Ba-Sr-Au-Sn compound BaSrAu2Sn in Imm2, #44, ordering with Imm2 symmetry, 47% of pairs unlike / PET-MAD-S 1.6 (machine-learned potential) / bulk modulus B_0 46 GPa
Ir-Rh-Cd compound IrRh6Cd in P4/mmm, #123 / PET-OMAD-S (machine-learned potential) / bulk modulus B_0 256 GPa
ZrSiO4 in I41/amd, #141 / HSE / bulk modulus B_0 229 GPa; vs measured: bulk modulus = 227 GPa (zircon, single crystal, 298 K, assumed K' of 6.5; data considered anomalous, high-pressure X-ray diffraction)
IrGe in C2/m / r²SCAN / bulk modulus B_0 201 GPa